Calculated properties

Mg1 O1 (Fm-3m, cubic) by r²SCAN → ρ_calc 3.63 g cm⁻³, cohesive energy 5.26 eV atom⁻¹ [experimental value: density = 3.56 g/cm³ (periclase, listed as specific gravity), cohesive energy = 5.225 eV per atom]
Co1 Fe3 Ga1 (R-3m, rhombohedral), (11-26) facet by r²SCAN → E_surf 2.3 J/m²
MnSi2Se4 (R-3m) by r²SCAN+rVV10 → ρ_calc 4.98 g cm⁻³, energy relative to competing phases 204 meV/atom, cohesive energy 3.80 eV atom⁻¹, density of states at the Fermi level 0.20 per eV per atom
Ho1 Nd3 O6 (R-3, rhombohedral) by the study of doping limits (r²SCAN, against HSE06's band edges) → n-type doping limit below the CBM 0.10 eV, p-type doping limit above the VBM 0.63 eV
Ni6 Ta1 Zr1 (P-6m2, hexagonal) by r²SCAN → ρ_calc 10.48 g cm⁻³, energy relative to competing phases 11 meV/atom, cohesive energy 5.58 eV atom⁻¹, density of states at the Fermi level 0.41 per eV per atom
Ba6 In4 La2 O15 (Cc, monoclinic) by r²SCAN → static relative permittivity 29
Te2 Zr1 (P-3m1, trigonal) by vdW-DF3-opt2 → volume 30 Å³ per atom
Li3LaPt2 (P6/mmm), (0001) surface by r²SCAN → E_surf 0.8 J/m²
Ga4 O7 Sr1 (C2/c, monoclinic), interstitial Al by r²SCAN (remark: with one Ga atom pushed out of its site, may include the filling of a band, with the framework broken) → interstitial aluminum binding energy -0.17 eV
Sc3InO (Pm-3m) by r²SCAN → bulk modulus 106 GPa
O5 Sb5 Sc9 (P4/n, tetragonal), (001) facet by r²SCAN (remark: on (001), N next to Sc, H to Sb and Sc) → r2SCAN E_act for NH3_ads dissociation 1.82 eV, dissociative adsorption barrier of gas-phase NH3 (r2SCAN) 0.80 eV, TS energy for NH3 bond scission calculated with the r2SCAN meta-GGA 0.797 eV
Cu3AsSeS3 (Cm) by r²SCAN → formation enthalpy -0.3 eV atom⁻¹
CsPt (P63/mmc), (21-30) surface by r²SCAN → vacuum work function 1.9 eV
Y6Cu2Ag (P-62m), (0001) surface by r²SCAN+rVV10 → E_surf 1.3 J/m²
chalcopyrite MgSnAs2, (110) facet by band alignment in G0W0 (on r²SCAN's bands) (remark: about 0.3 eV less on a face of like energy) → E_vac − E_VBM (G0W0, lowest-energy surface) 5.97 eV, G0W0 electron affinity of the most stable surface 4.48 eV
Ta1 Tc1 (Pm-3m, cubic) by r²SCAN → ρ_calc 14.52 g cm⁻³, energy relative to competing phases -181 meV/atom, cohesive energy 7.69 eV atom⁻¹, density of states at the Fermi level 0.21 per eV per atom
Cu2 Ge4 Tb3 (C2/m, monoclinic), (001) facet by r²SCAN (remark: on (001), with the saddle 0.54 eV below the gas) → dissociative adsorption barrier of gas-phase H2O (r2SCAN) 0.00 eV
C14 Laves phase BaMg2, neutral Mg vacancy by r²SCAN+rVV10 → vacancy-induced Δμ_tot 0.00 μB
Co3 O4 (Fd-3m, cubic), neutral O vacancy by r²SCAN → vacancy-induced Δμ_tot 0.00 μB
Be2 Ge1 P4 Sn1 (I-4, tetragonal) by r²SCAN → total magnetic moment per atom 0.0 μB/atom
Ge5 O24 Si1 Zn12 (P1, triclinic) by r²SCANh → volume 13 Å³ per atom
Ga1 N2 Y3 (P63/mmc, hexagonal) by r²SCAN → bulk modulus 113 GPa
Ho2RhGe2 (C2/m) by r²SCAN → shear modulus G 57 GPa, E 146 GPa
Er3 S4 (Cmmm, orthorhombic) by r²SCAN → bulk modulus 74 GPa
Ge5 Mn2 Os1 (P-4n2, tetragonal) by r²SCAN → formation enthalpy 0.0 eV atom⁻¹
Be3 Te4 Zn1 (I-42m, tetragonal) by r²SCAN with spin-orbit coupling → r2SCAN valence-band split-off energy 0.909 eV, VBM spin splitting (r2SCAN) 0.000 meV, linear spin-splitting coefficient at the valence band maximum (r2SCAN) 0.01 eV Å, proportion of Rashba-type spin texture at the VB edge calculated with r²SCAN 0.00 %, r²SCAN spin-splitting energy ΔE at the CBM 0.000 meV
MgIn2N2 (R-3m), interstitial Na by a hydrogen-like model (on r²SCAN's band mass) (remark: a hydrogen-like estimate) → depth of the donor charge transition level from the CBM 0.00 eV, deepest defect level measured from the nearest band edge 0.00 eV
B4 Nb2 Ta1 (Immm, orthorhombic), (114) facet by r²SCAN → E_surf 3.0 J/m²
In2 Mg1 O4 (Imma, orthorhombic) by HSE → calculated E_g (direct) 3.01 eV, calculated band-gap energy (incl. SOC) 3.01 eV
C3 Mo1 Ti3 (Cmcm, orthorhombic), nitrogen dissolved at low concentration by r²SCAN → solution energy of N on the C site -2.94 eV, heat of solution of nitrogen on the carbon sublattice at the solubility limit 0.22 eV, relaxation volume of N on the C site -1.5 Å³
Al1 Si1 Y1 (I41md, tetragonal), non-spin-polarized by r²SCAN+rVV10 → ρ_calc 3.95 g cm⁻³, cohesive energy 4.98 eV atom⁻¹, density of states at the Fermi level 0.067 per eV per atom
Cd3 Hg8 Ir1 S4 Te8 (Cm, monoclinic) by r²SCAN+rVV10 → total magnetic moment per atom 0.0 μB/atom